Task: estimate the HSE06 ΔSCF on r2SCAN+rVV10 geometries result for a surface F atom (bonded to Si of the adsorbate; 0.2 Å below the adsorbate-free surface's top heavy atom) beside reacted SiH3(NMe2) (split into C2H8FNSi (with F from the slab, with no bond to the surface) and H (on Si)) on (2×1)-reconstructed Si(100) surface with each dimer atom capped by one F (coverage 0.85 per nm²) (remark: its lab check passed, but had no case like this; other products may be lower).
Answer: F 1s BE (vs. E_vac of the adsorbate-free surface, one-point calibration to experiment) 691.55 eV

Task: estimate the transition-state theory with Eckart tunneling on ωB97M-V//ωB97X-D3(BJ) (ωB97X-V for some structures) result for the gas-phase reaction Ni(acac)2 + HCOOH → Ni(HCOO)(acac) + Hacac (Hacac: acetylacetone (enol), acac: acetylacetonate) (remark: this method missed its lab check on rates; a ground state's spin is unsure; overstated, as the saddle lies below the reactants; another path may be far faster).
Answer: log10 of the per-collision reaction probability at 100 °C in the high-pressure limit -5.4, log10 of the per-collision reaction probability at 200 °C in the high-pressure limit -5.5, log10 of the per-collision reaction probability at 300 °C in the high-pressure limit -5.6 and log10 of the per-collision reaction probability at 400 °C in the high-pressure limit -5.6

Q: What does PW6B95-D3(BJ)//ωB97X-D3(BJ) give for the protolysis of Ir(acac)(cod) by HCOOH in the gas phase, giving Ir(HCOO)(cod) and Hacac (Hacac: acetylacetone (enol), acac: acetylacetonate, cod: 1,5-cyclooctadiene) (remark: the same calculation in ωB97M-V missed its lab check on activation energies)?
A: The H(TS) − H(separated reactants) at 298 K on the singlet (S = 0) surface is -2.0 kJ mol⁻¹.

Task: estimate the rev-vdW-DF2 result for the band of the Ti-N stretch of N bonded to Mo and five Ti (one mode per cell) at the reacting site after the step MoO2Cl2 → MoO2Cl* + Cl* on bare TiN(100) surface (1.2 nm² cell) (remark: not checked against measurements; the product may have lower forms).
Answer: per-cell infrared absorption intensity for light polarized normal to the surface 1.8 km/mol

Task: estimate the HSE06 hybrid DFT result for Sr incorporated on the Zr sublattice next to Ge incorporated on the Zr sublattice in m-ZrO2 (in its lowest form at each charge) (remark: not checked against measurements).
Answer: shift of the defect formation energy on -1.5% hydrostatic volume change, q = -2, Fermi level pinned at the valence band maximum 180 meV, shift of the defect formation energy on +1.5% hydrostatic volume change, q = -2, Fermi level pinned at the valence band maximum -155 meV, E_form(ε_biax = -2%) − E_form(ε_biax = 0), (001) plane, q = -2, EF = EV 293 meV, E_form(ε_biax = +2%) − E_form(ε_biax = 0), (001) plane, q = -2, EF = EV -271 meV, formation energy relative to the unstrained crystal at -1% strain under [100] uniaxial stress, charge -2, Fermi energy at the valence band edge 125 meV and formation energy relative to the unstrained crystal at +1% strain under [100] uniaxial stress, charge -2, Fermi energy at the valence band edge -125 meV

Task: estimate the r2SCAN+rVV10 on rev-vdW-DF2 geometries result for an ordered monolayer of the alcohol C4H10O (R-OH → RO* + H*, R = butyl, H* on a surface anion) on bare wurtzite ZnO(10-10) (2.98 molecules per nm², 1 per cell) (remark: this kind of calculation missed its lab check; such changes were mostly too negative).
Answer: coating-induced work function change Δφ from the vacuum level shift under flat-band conditions -0.43 eV

Q: What does harmonic transition-state theory on optB88-vdW//rev-vdW-DF2 give for the reaction Ir(EtCp)(chd)* → Ir(EtCp)* + chd* on Ir(211) precovered with 5.5 H per nm² (1.82 nm² cell, chd: 1,3-cyclohexadiene) (remark: the same calculation in rev-vdW-DF2 missed its lab check on clean surfaces' barriers; DFT didn't follow the whole path; the saddle is mainly another motion than the bond's breaking; may be too fast, as any rise to the separated fragments isn't counted)?
A: The log10 of the unblocked reaction probability per gas-surface encounter at 300 °C (no blocking by the layer) is 0.0.

Q: What does LC-ωPBE-D3(BJ)/SMD//B3LYP-D4 give for the aqueous oxidation of the Si-Ge bond of Si(OH)2-Ge on an edge of a ten-atom cage cut from silicon and capped with H, as on a (100) face, with Si elsewhere (a cluster model of SiGe) by peracetic acid (3 further explicit waters, etchant at 1 mol/L, multistep oxidation) (remark: this method missed its lab check; the change with temperature is unreliable; ωB97M-V's barriers for Ge and SiGe are far above those from measured etch rates)?
A: The log10(k_Eyring/s⁻¹) per bond at 80 °C with 1 mol/L etchant is -1.7.

Task: estimate the r2SCAN+rVV10 result for polar orthorhombic (Pca21) Hf0.5Zr0.5O2 with N on 1.56% of the anion sites and F on 1.56% of the anion sites (stress-free, one quasi-random Hf16Zr16O62NF cell, uniform polarization reversal with the polar and spacer layers swapping roles) (remark: not checked against measurements; another path to the same state is lower).
Answer: energy barrier for polarization reversal 107.6 meV per formula unit

Q: What does HSE06 on r2SCAN geometries give for NaCl [Fm-3m, #225] (in shear on (001) along [110], other stresses relaxed) (remark: on a coarse k-mesh that may miss the band edges)?
A: The band gap at the r2SCAN maximum stress is 5.76 eV.

Task: estimate the r2SCAN+rVV10 result for one Sr atom on free-standing monolayer 1H-MoTe2 with one Mo vacancy (remark: this method missed its lab check).
Answer: −ΔE_ads at the most stable site, relative to the free atom 4.29 eV, transition-state energy relative to the isolated atom, for passage through the sheet -1.96 eV, energy change on moving one Sr atom from the bulk to its most stable site -2.31 eV, ΔETS for passing through the sheet (ref. bulk Sr) 0.02 eV, lowest-energy-site energy with respect to an adatom on the pristine monolayer -2.86 eV and saddle-point energy for permeation through the sheet, relative to an adatom on the pristine sheet -0.54 eV

Task: estimate the HSE06 hybrid DFT result for Ti incorporated on the Ga sublattice next to Li incorporated on the Ga sublattice in β-Ga2O3 [C2/m, #12] (charge +1, spin 1, on the Ga site with 4 O at a mean 1.84 Å and the Ga site with 6 O at a mean 2.00 Å, about C1 symmetry, nucleus: O with 3 Ga at 1.85 to 2.01 Å, 3.93 Å from the atom with the most spin).
Answer: smallest-magnitude principal value of the ¹⁷O hyperfine tensor -6.65 MHz, principal component of A(¹⁷O) with the second-largest magnitude -6.76 MHz, ¹⁷O A-tensor eigenvalue of largest magnitude -49.7 MHz and A_iso^core(¹⁷O) 12.2 MHz

Q: What does HSE06 on r2SCAN+rVV10 geometries give for perovskite-type CaTiO3 in which barium replaces 2 of the calcium atoms and hafnium replaces 2 of the titanium atoms in 8 formula units (one quasi-random cell, stress-free, space group Cc) (remark: not checked against measurements)?
A: The computed energy gap is 4.23 eV.

Q: What does r2SCAN+rVV10 give for HfS2 [P-3m1, #164] (1T polytype, in shear on (0001) along [2-1-10], other stresses relaxed) (remark: the indices depend on the axes' setting, which may be turned 180° about c from the usual one)?
A: The minimum phonon frequency over q-points commensurate with a small supercell at a shear strain of 7% (excluding acoustic modes at Γ, imaginary given as negative) is 1.46 THz.

Task: estimate the DFT (PBEsol) result for diffusion of B along the (10-12)[1-210] symmetric tilt GB in hcp Ru (remark: the same calculation in r2SCAN missed its lab check).
Answer: Em of interstitial B along [1-210] 0.89 eV and Em of interstitial B along [10-1-1] 2.64 eV

Q: What does r2SCAN+rVV10 give for Ta on W's site in free-standing monolayer WSe2 (2H) under 2% biaxial compression (remark: depends on the cell's size; not checked against measurements)?
A: The formation energy of the neutral defect, referenced to bcc Ta and bcc W is -0.62 eV.

Q: What does r2SCAN meta-GGA give for an O atom (neighbours Zn at 1.98 Å (which has 5 O), In at 2.07 Å (6 O), In at 2.08 Å (4 O); 2.6 Å from the defect) at an O vacancy with one H 3.4 Å away (charge 0; as H on metal; the missing O was bonded to 3 In and 1 Zn; the metals nearest to the vacant site are Ga at 1.7 Å, In at 1.8 Å, In at 2.3 Å, Zn at 2.9 Å and In at 3.6 Å) in amorphous mixed oxide of indium, gallium and zinc in the atomic proportions 2:1:1 (remark: a learned potential made the glass; this form is never the stable one in HSE06)?
A: The s-projected atomic spin population (PAW sphere) is 0.006 electrons and the α minus β p-electron population in the atom's PAW sphere is 0.061 electrons.

Task: estimate the HSE06 on r2SCAN geometries result for Be-doped InAlP2 (P-4m2, 6.25% of In sites substituted, 6.8×10²⁰ cm⁻³) (ordered alloy, periodic array of neutral dopants, at the undoped r2SCAN lattice, no spin-orbit coupling) (remark: not checked against measurements).
Answer: energy of the conduction-band valley on the Γ→Z line at 0.21 of its length relative to the CB minimum, undoped host 0.135 eV, change on doping in the energy of the conduction valley at 0.21 of the way from Γ to Z relative to the band edge -0.016 eV, energy of the conduction valley at R relative to the band edge in the undoped host 0.323 eV and change on doping in the energy of the conduction valley at R relative to the band edge -0.022 eV

Task: estimate the r2SCAN meta-GGA result for an Al-vacancy complex in C [Fd-3m, #227] (net spin 1 μB at charge -2 and 0 μB at charge -3) (remark: an unsure charge correction; this method missed its lab check).
Answer: E(3-/2-) - E_VBM 3.29 eV and E_CBM - E(3-/2-) 1.07 eV

Task: estimate the RPBE//rev-vdW-DF2 result for the reaction cyclo[CH2CH2CH2CH2CH2]* → cyclo[CH2CH2CH2CH2CH]* + H* on Si-terminated Mo5Si3(110) (remark: not checked against measurements).
Answer: ΔEr (each adsorbed species calculated separately) -0.10 eV

Q: What does r2SCAN+rVV10 give for antipolar o-HfO2 (Pbca) with 3.12% of cation sites occupied by Ca and 6.25% by Ta (stress-free, one quasi-random Hf29Ta2CaO64 cell)?
A: The ECN(Ta) is 6.7, the d_mean(Ta), bond length is 2.049 Å, the ECN(Hf) is 6.8, the d_mean(Hf), bond length is 2.133 Å, the ECN(Ca) is 6.8 and the d_mean(Ca), bond length is 2.294 Å.

Task: estimate the RPBE ΔSCF on r2SCAN+rVV10 geometries result for a C atom (bonded to 3 H and N; one of 4 alike) of intact adsorbed Hf(NEtMe)4 on bare Al(111) (coverage 0.69 per nm²) (remark: its lab check passed, but had no case like this).
Answer: C 1s BE (vs. EF, one-point calibration to experiment) 285.75 eV

Task: estimate the r2SCAN+rVV10//rev-vdW-DF2 result for OH coadsorbed with EtCp on Rh(211) (EtCp preadsorbed at 1.7 nm⁻²) (1.78 nm² cell) (remark: the same calculation in rev-vdW-DF2 missed its lab check on clean surfaces; the slab's lower magnetic state isn't used; the clean surface's cell may differ in width).
Answer: change in E_ads with respect to the pristine surface (positive = less strongly bound) 0.01 eV

Q: What does r2SCAN meta-GGA give for ZrN [Fm-3m, #225] (under a constant hydrostatic tension of 2 GPa, in tension along [111], other stresses relaxed, stress and strain counted from the hydrostatic state) (remark: past the first instability in r2SCAN)?
A: The true stress at 50% tensile strain is 86.9 GPa.